DFT results

| Compound | Symmetry | Method | V/N [Å³/atom] |
|---|---|---|---|
| tetragonal Zr₄Cu₄SiGe₃As₄ | I-42m, tetragonal | PET-OMat-S (machine-learned potential) | 16.7 |
| monoclinic Sc₂InGa₄AlAs₈ | Pm, monoclinic | DFT-PBEsol | 24.8 |
| monoclinic Sc₂Cu₄Ni₂Ge | C2/m, monoclinic | DFT-r2SCAN | 13.9 |
| tetragonal Pd₂AuZn | P4/mmm, tetragonal | DFT-PBEsol | 14.9 |
| Mn3Sn | P63/mmc | DFT-PBEsol | 13.2 |
| rhombohedral Pt₃TeS₄Se | R3, rhombohedral | HSE06+D3 | 19.8 |
| triclinic MgZn₂CdSSeTe₂ | P1, triclinic | DFT-PBEsol | 26.5 |
| Ti2Ag3 | I4/mmm | MACE-MPA-0 (machine-learned potential) | 17.6 |
| tetragonal Rb₂NbO₃F | I4mm, tetragonal | DFT-PBEsol | 16.4 |
| monoclinic Cu₂GeS₃ | - | DFT-PBEsol | 17.9 |
| rhombohedral Pd₈AuSn₆ | R-3, rhombohedral | PET-OMat-S (machine-learned potential) | 19.9 |
| hexagonal Mn₆BSiGe | P-6, hexagonal | DFT-r2SCAN | 12.4 |